formula & space group & theory & film's extinction coefficient k at 193 nm & film's refractive index n at 193 nm & thickness for an optical density of 3 at 193 nm [nm] \\
\hline
Th2Pt4InSn & P-3m1 & r2SCAN, with independent particles & 2.35 & 1.84 & 45 \\